Computed values

Within HISS, an O vacancy–N complex near the amorphous Al2O3/bixbyite In2O3(001) interface (in bixbyite In2O3, 2.4 Å from interface 1) (remark: one site in one model; shallow levels aren't counted; the passivant doesn't stay bonded at the defect; the defect moves or rebonds away from this site; includes a wider rearrangement of the stack; a more oxidized form may be more stable) is found to have a ground-state defect charge q for εF at the valence-band maximum of In2O3 (bixbyite) of 5 e.